| crystal | symmetry | method | remark | dilute-limit residual resistivity increase per at.% of excess La, off-stoichiometry accommodated by vacancies on the Al sublattice [μΩ-cm] |
|---|---|---|---|---|
| Al2La | Fd-3m | PBEsol + defect scattering theory | not checked against measurements; this defect holds the excess only below a site fraction of about 1e-09 at 400 °C | 78.3 |